Simulation summary

With PET-OMat-S (machine-learned potential), we obtain for Fe4ZnGaN2 [P-6m2] (remark: doubtful: it relaxed to a cell whose proportions differ from the given one's by over 8%) an elastic constant C44 of 70.69 GPa, a Poisson's ratio (Hill average) of 0.294, a longitudinal speed of sound in a polycrystal of 5.225 km/s, a transverse speed of sound in a polycrystal of 2.821 km/s and an elastic Debye temperature of 424.7 K.
Calculations on BaMg2AgSi [I4mm] with PET-OMAD-S (machine-learned potential) yield an elastic constant C44 of 26.71 GPa, a Poisson's ratio (Hill average) of 0.264, a longitudinal speed of sound in a polycrystal of 4.165 km/s, a transverse speed of sound in a polycrystal of 2.358 km/s and an elastic Debye temperature of 268.8 K.
Calculations on LaCuNiGe2 [I-4m2] with MACE-MPA-0 (machine-learned potential) yield an elastic constant C44 of 47.83 GPa, a Poisson's ratio (Hill average) of 0.294, a longitudinal speed of sound in a polycrystal of 4.524 km/s, a transverse speed of sound in a polycrystal of 2.444 km/s and an elastic Debye temperature of 310.3 K.
Calculations on Sc6GaAl [P-6m2] with MACE-MPA-0 (machine-learned potential) yield an elastic constant C44 of 52.00 GPa, a Poisson's ratio (Hill average) of 0.193, a longitudinal speed of sound in a polycrystal of 5.791 km/s, a transverse speed of sound in a polycrystal of 3.573 km/s and an elastic Debye temperature of 422.9 K.
Calculations on Mg4LaAl3 [P4/mmm] with PET-OMat-S (machine-learned potential) yield an elastic constant C44 of 35.80 GPa, a Poisson's ratio (Hill average) of 0.234, a longitudinal speed of sound in a polycrystal of 5.658 km/s, a transverse speed of sound in a polycrystal of 3.333 km/s and an elastic Debye temperature of 381.0 K.
Calculations on Mn2Ni5Co [P3m1] with MEAM (force field) yield an elastic constant C44 of 64.37 GPa, a Poisson's ratio (Hill average) of 0.310, a longitudinal speed of sound in a polycrystal of 5.719 km/s, a transverse speed of sound in a polycrystal of 3.000 km/s and an elastic Debye temperature of 445.0 K.
Calculations on Lu2NbVO8 [I-4m2] with MACE-MPA-0 (machine-learned potential) yield an elastic constant C44 of 21.65 GPa, a Poisson's ratio (Hill average) of 0.374, a longitudinal speed of sound in a polycrystal of 5.631 km/s, a transverse speed of sound in a polycrystal of 2.522 km/s and an elastic Debye temperature of 353.4 K.
Calculations on Li2SnF6 [R3] with PET-MAD-S 1.6 (machine-learned potential) yield an elastic constant C44 of 20.82 GPa, a Poisson's ratio (Hill average) of 0.239, a longitudinal speed of sound in a polycrystal of 4.211 km/s, a transverse speed of sound in a polycrystal of 2.466 km/s and an elastic Debye temperature of 358.2 K.
Calculations on Ag2Cu7 [P-31m] (on the lattice of Ni2Cu7) with SevenNet-l3i5 (machine-learned potential) yield an elastic constant C44 of 43.24 GPa, a Poisson's ratio (Hill average) of 0.416, a longitudinal speed of sound in a polycrystal of 6.080 km/s, a transverse speed of sound in a polycrystal of 2.311 km/s and an elastic Debye temperature of 346.1 K.
Calculations on Na2PdCl6 [R-3] with PET-MAD-S 1.6+D3(BJ) (machine-learned potential) yield an elastic constant C44 of 10.41 GPa and a Poisson's ratio (Hill average) of 0.270.
With MACE-MPA-0 (machine-learned potential), we obtain for RbCoO6Br [P312] an elastic constant C44 of 12.81 GPa, a Poisson's ratio (Hill average) of 0.324, a longitudinal speed of sound in a polycrystal of 4.815 km/s, a transverse speed of sound in a polycrystal of 2.457 km/s and an elastic Debye temperature of 334.2 K.
With PET-OMat-S (machine-learned potential), we obtain for Ba3Y2MoO9 [P-3m1] an elastic constant C44 of 70.67 GPa, a Poisson's ratio (Hill average) of 0.264, a longitudinal speed of sound in a polycrystal of 5.886 km/s, a transverse speed of sound in a polycrystal of 3.334 km/s and an elastic Debye temperature of 439.1 K.
With MACE-MPA-0 (machine-learned potential), we obtain for TmCsTe2 [R-3m] an elastic constant C44 of 14.38 GPa, a Poisson's ratio (Hill average) of 0.260, a longitudinal speed of sound in a polycrystal of 2.748 km/s, a transverse speed of sound in a polycrystal of 1.564 km/s and an elastic Debye temperature of 152.2 K.
Calculations on Hf5TiRh4 [P4/mmm] with PET-OMat-S (machine-learned potential) yield an elastic constant C44 of 55.45 GPa and a Poisson's ratio (Hill average) of 0.409.
With PET-OMat-S (machine-learned potential), we obtain for Zr6RuRh [I4/mmm] an elastic constant C44 of 50.01 GPa, a Poisson's ratio (Hill average) of 0.323, a longitudinal speed of sound in a polycrystal of 4.749 km/s, a transverse speed of sound in a polycrystal of 2.430 km/s and an elastic Debye temperature of 297.3 K.
Calculations on B1 InP with WC yield an elastic constant C44 of 26.88 GPa, a Poisson's ratio (Hill average) of 0.301, a longitudinal speed of sound in a polycrystal of 4.790 km/s, a transverse speed of sound in a polycrystal of 2.557 km/s and an elastic Debye temperature of 310.5 K. Experimentally, InP (F-43m) has a transverse speed of sound of 3.08 km/s. Experimentally, InP (zincblende, F-43m) has a Poisson's ratio of 0.369 (300 K, stress and strain within {111} plane; derived from measured elastic constants, ultrasonic wave velocity), a longitudinal speed of sound of 5.13 km/s (300 K) and a Debye temperature of 321 K (300 K).
With MEAM (force field), we obtain for MoPd4 [I4/m] an elastic constant C44 of 86.68 GPa, a Poisson's ratio (Hill average) of 0.373, a longitudinal speed of sound in a polycrystal of 5.010 km/s, a transverse speed of sound in a polycrystal of 2.251 km/s and an elastic Debye temperature of 307.8 K.
Calculations on Al5Pt4Mn [P4/mmm] with MACE-MPA-0 (machine-learned potential) yield an elastic constant C44 of 71.96 GPa and a Poisson's ratio (Hill average) of 0.345.
Calculations on Hf2V2SiGe [I4mm] with PET-OMat-S (machine-learned potential) yield an elastic constant C44 of 99.05 GPa and a Poisson's ratio (Hill average) of 0.290.
Calculations on VRu2MoN4 [P3m1] with MACE-MPA-0 (machine-learned potential) yield an elastic constant C44 of 65.02 GPa, a Poisson's ratio (Hill average) of 0.335, a longitudinal speed of sound in a polycrystal of 6.962 km/s, a transverse speed of sound in a polycrystal of 3.470 km/s and an elastic Debye temperature of 548.6 K.
Calculations on CuNi5Al2 [I4/mmm] with PET-OMat-S (machine-learned potential) yield an elastic constant C44 of 126.7 GPa, a Poisson's ratio (Hill average) of 0.298, a longitudinal speed of sound in a polycrystal of 6.209 km/s, a transverse speed of sound in a polycrystal of 3.332 km/s and an elastic Debye temperature of 492.7 K.
With PET-MAD-S 1.6 (machine-learned potential), we obtain for Ta5Sn3 [I4/mcm] an elastic constant C44 of 42.31 GPa, a Poisson's ratio (Hill average) of 0.303, a longitudinal speed of sound in a polycrystal of 4.362 km/s, a transverse speed of sound in a polycrystal of 2.320 km/s and an elastic Debye temperature of 288.7 K.
With PET-OMat-S (machine-learned potential), we obtain for MgPd5Sn [P4/mmm] an elastic constant C44 of 62.79 GPa, a Poisson's ratio (Hill average) of 0.354, a longitudinal speed of sound in a polycrystal of 4.302 km/s, a transverse speed of sound in a polycrystal of 2.043 km/s and an elastic Debye temperature of 264.1 K.
Calculations on MnCo2Pd9 [P4/mmm] with PET-OMat-S (machine-learned potential) yield an elastic constant C44 of 86.51 GPa, a Poisson's ratio (Hill average) of 0.324, a longitudinal speed of sound in a polycrystal of 4.638 km/s, a transverse speed of sound in a polycrystal of 2.369 km/s and an elastic Debye temperature of 322.9 K.